Computed values

At the r²SCAN+rVV10 with HSE06 band edges level, a MgBr2(0001) (P-3m1)/K2PtS2(011) (Immm) heterostructure shows an Ev(MgBr2) - Ev(K2PtS2) of -4.22 eV and an Ec(MgBr2) - Ec(K2PtS2) of -1.17 eV.
According to r²SCAN+rVV10 with HSE06 band edges, a RbCl(100) (Fm-3m)/Ca4Sb2O(001) (I4/mmm) heterostructure, lattice match 2 has an Ev(RbCl) - Ev(Ca4Sb2O) of -4.32 eV and an Ec(RbCl) - Ec(Ca4Sb2O) of 0.610 eV.
At the r²SCAN+rVV10 with HSE06 band edges level, a NaCl(110) (Fm-3m)/BiAlO3(11-20) (R3c) heterostructure shows an Ev(NaCl) - Ev(BiAlO3) of -0.381 eV and an Ec(NaCl) - Ec(BiAlO3) of 2.62 eV.
At the r²SCAN+rVV10 with HSE06 band edges level, a MgCl2(0001) (P-3m1)/HfS2(0001) (P-3m1) heterostructure shows an Ev(MgCl2) - Ev(HfS2) of -2.16 eV and an Ec(MgCl2) - Ec(HfS2) of 3.00 eV.
At the r²SCAN+rVV10 with HSE06 band edges level, an Y3GaO6(110) (Cmc2_1)/Te2O5(001) (P2_1) heterostructure shows an Ev(Y3GaO6) - Ev(Te2O5) of 0.249 eV and an Ec(Y3GaO6) - Ec(Te2O5) of 2.35 eV.
According to r²SCAN+rVV10 with HSE06 band edges, a KCl(110) (Fm-3m)/K2Se(110) (Fm-3m) heterostructure has an Ev(KCl) - Ev(K2Se) of -2.51 eV and an Ec(KCl) - Ec(K2Se) of 1.12 eV.
According to r²SCAN+rVV10 with HSE06 band edges, a NaBr(100) (Fm-3m)/RbHoSe2(0001) (R-3m) heterostructure, lattice match 2 (remark: 4f levels left out) has an Ev(NaBr) - Ev(RbHoSe2) of -4.70 eV and an Ec(NaBr) - Ec(RbHoSe2) of -1.92 eV.
At the r²SCAN+rVV10 with HSE06 band edges level, a CdCl2(0001) (R-3m)/NiCl2(0001) (R-3m) heterostructure shows an Ev(CdCl2) - Ev(NiCl2) of -0.614 eV and an Ec(CdCl2) - Ec(NiCl2) of 0.0139 eV.
According to r²SCAN+rVV10 with HSE06 band edges, a ThS2(001) (Pnma)/AlTaO4(010) (Pbcn) heterostructure has an Ev(ThS2) - Ev(AlTaO4) of 2.75 eV and an Ec(ThS2) - Ec(AlTaO4) of -0.588 eV.
At the r²SCAN+rVV10 with HSE06 band edges level, a KBr(100) (Fm-3m)/Ag2ZnSiS4(010) (Pc) heterostructure shows an Ev(KBr) - Ev(Ag2ZnSiS4) of -1.15 eV and an Ec(KBr) - Ec(Ag2ZnSiS4) of 1.39 eV.
At the r²SCAN+rVV10 with HSE06 band edges level, a K2Te(110) (Fm-3m)/AuBr(001) (P4_2/ncm) heterostructure, lattice match 2 shows an Ev(K2Te) - Ev(AuBr) of 0.686 eV and an Ec(K2Te) - Ec(AuBr) of 0.964 eV.
At the r²SCAN+rVV10 with HSE06 band edges level, a ZnV2O6(201) (C2/m)/V2O5(001) (P2_1/m) heterostructure shows an Ev(ZnV2O6) - Ev(V2O5) of 0.693 eV and an Ec(ZnV2O6) - Ec(V2O5) of 1.44 eV.